Computed values

[r2SCAN] La₂BiHfO₄ in P4/mmm: minimum ħω_p over polarizations = 0.09 eV, ratio of the second-largest to the largest principal plasma energy = 1, total solar absorptance of a smooth, flat surface = 56 %, visible light transmittance of a film 10 nm thick = 88 %, plasmonic FOM (−Re ε/Im ε) at 633 nm = 0.00, spectral reflectance at 633 nm = 11 %
[r²SCAN's bands fitted to HSE06's (with spin-orbit coupling)] Ag₂ZnIn₂S₅ in Cm: band gap used in the calculation (HSE06 with spin-orbit coupling) = 1.25 eV